First-principles data

AM05 predicts that the (010) surface of Cd3SSeTe (Cm) (6.5 Å film) has a γ_surf of 0.32 J/m².
rigid-ion Morse (force field) predicts that the (100) surface of theta-Al2O3 (C2/m) (5.8 Å film) has a γ_surf of 1.70 J/m². Measurements on Al2O3 (phase not stated) find a mean surface energy of 0.905 J/m² (polycrystal).
rev-vdW-DF2 predicts that the (110) surface of MgGeP2 (I-42d) (8.2 Å film) (remark: doubtful: it includes the strain energy of another functional's geometry) has a γ_surf of 0.87 J/m².
r2SCAN+rVV10 predicts that the (110) face of orthorhombic tridymite (O2Si) (C222_1, No. 20) (thickness t = 13.2 Å) (remark: doubtful: it includes the strain energy of another functional's geometry) has a γ_surf of 2.01 J/m². Experiment gives O2Si (amorphous) a mean surface energy of 0.259 J/m² (296 K, heat of solution).
DFT (PBE) predicts that the (101) surface of AuTl2 (I4/mcm) (9.1 Å film) has a γ_surf of 0.27 J/m².
DFT (r2SCAN) gives a NiPdSi2(100) slab (Pmn2_1, No. 31) (thickness t = 3.4 Å) (remark: doubtful: it includes the strain energy of another functional's geometry) a γ_surf of 1.46 J/m².
DFT (PBEsol) predicts that a half-Heusler CoSbTi(110) slab (thickness t = 10.4 Å) (remark: doubtful: it includes the strain energy of another functional's geometry) has a γ_surf of 2.15 J/m².
PW91 gives an AgCd(110) slab (Pm-3m, No. 221) (thickness t = 7.0 Å) (remark: doubtful: it includes the strain energy of another functional's geometry) a γ_surf of 0.73 J/m².
DFT (PBE) predicts that the (11-20) surface of CdInAlO4 (R3m) (5.0 Å film) has a γ_surf of 0.90 J/m².
DFT (PBEsol) gives a CGeSiSn(11-20) slab (P3m1, No. 156) (thickness t = 7.5 Å) (remark: doubtful: it includes the strain energy of another functional's geometry) a γ_surf of 0.90 J/m².
DFT (PBE) predicts that a Mg2Sb3(11-20) slab (P-3m1, No. 164) (thickness t = 9.6 Å) has a γ_surf of 0.35 J/m².
DFT (r2SCAN) predicts that the (11-20) surface of InGaTe2 (R-3m) (4.3 Å film) (remark: doubtful: it includes the strain energy of another functional's geometry) has a γ_surf of 0.16 J/m².
DFT (PBE) gives a Ge2HfSi2Ti(100) slab (C2, No. 5) (thickness t = 4.4 Å) a γ_surf of 1.26 J/m².
DFT (LDA) predicts that the (001) surface of Nb3Au2 (I4/mmm) (22.7 Å film) (remark: doubtful: it includes the strain energy of another functional's geometry) has a γ_surf of 1.91 J/m².
DFT (PBEsol) gives a bcc Ra(110) slab (thickness t = 10.7 Å) a γ_surf of 0.31 J/m².
EAM (force field) gives a CuPtZr2(110) slab (P4/mmm, No. 123) (thickness t = 7.0 Å) a γ_surf of 1.83 J/m².